Task: estimate the HSE06 result for MnCo2Al4 (R-3m) (remark: not the ground state).
Answer: transverse speed of sound in a polycrystal 4.100 km/s and elastic Debye temperature 571.6 K

Task: estimate the RPA@r²SCAN result for HfIrSn (F-43m).
Answer: formation energy -0.73 eV per atom

Task: estimate the r2SCAN result for Cu3VS3Se (R3m) (-0.75% uniaxial strain along [11-20]).
Answer: energy relative to the unstrained cell 0.210 meV/atom and uniaxial stress, positive in tension -0.451 GPa

Task: estimate the PET-OMat-S (machine-learned potential) result for In3GaP3Sb (R3m) (+1.5% uniaxial strain along [1-100]).
Answer: volume 27.5 Å³ per atom